According to r2SCAN+SOC, Ca2LaPt2PdGa3 (Amm2) (at 3 GPa) has a density of states within about 0.2 eV of the Fermi level of 0.555 states/eV per atom.

At the MACE-MPA-0 (machine-learned potential) level, WCo4NiSi9 (No. 160) shows a lowest optical phonon at the zone centre (negative if imaginary) of 60.45 cm⁻¹.

At the DFT (r2SCAN) level, Ru9Ni (P-6m2) shows a lattice constant a of 2.700 Å, a lattice constant c of 21.08 Å, a density of 12.08 g/cm³ and a mean distance to the nearest neighbour of 2.612 Å.

According to AFQMC, CaSO (Imm2) has a cohesive energy of 4.410 eV/atom.

At the DFT (PBEsol) level, Pd3InSn2 (P6/mmm) (on the lattice of Ni3InSn2) shows a mean distance to the nearest neighbour of 2.601 Å and a mean distance from the Pd site to its 10 nearest neighbours of 2.614 Å.

According to r2SCAN+rVV10, VRuCoSi3 (No. 25) has a volume of 14 Å³ per atom.

At the r2SCAN+D4+SOC level, In3BN2Sb2 (Pm) (remark: doubtful: it includes the strain energy of another functional's geometry) shows a formation energy of -0.1 eV per atom.

At the optB88-vdW level, Ti2SiPTe2 (P-4m2) shows a volume of 21 Å³ per atom.

According to SevenNet-0 (machine-learned potential), AlTi4W5 (No. 123) (remark: doubtful: it relaxed to a cell whose proportions differ from the given one's by over 8%) has a lowest optical phonon at the zone centre (negative if imaginary) of 42.25 cm⁻¹.

At the hybrid DFT (HSE06) level, GaAl2P3 (Cc) (+2% uniaxial strain along [100]) shows a longest distance from Al to its first shell of neighbours of 2.388 Å and a mean transverse strain of -0.486 %.

According to vdW-DF-cx, TiFe4Ir (F-43m) (-2.4% uniaxial strain along [001]) has a magnetic moment of 1.1 μB per atom.

At the PET-OMat-S (machine-learned potential) level, cubic perovskite potassium manganese chloride (at 2 GPa) shows a volume of 25 Å³ per atom.